{"formula": "bare TiN(100) versus amorphous SiO2 with 4.1 OH per nm²", "case": "initial uptake of TiCl4 after the inhibitor bis(dimethylamino)dimethylsilane (100 Pa; a layer with a one-molecule gap in each cell wherever it stays), precursor at 10 Pa", "xc": "transition-state theory on r2SCAN+rVV10 (no better than guessing on published processes)", "remark": "this method missed its lab check on sticking probabilities; first steps on ideal surfaces, not a film's selectivity; one patch of a glass that a learned potential made; the slab has a lower form; this approach missed its lab check on selectivity; uptake on SiO2 may be too high; uptake on TiN(100) may be too high", "log10 of the uptake rate on TiN(100) over that on SiO2 (150 °C)": 3.4, "log10 of the uptake rate on TiN(100) over that on SiO2 (250 °C)": 3.5, "log10 of the uptake rate on TiN(100) over that on SiO2 (350 °C)": 3.5}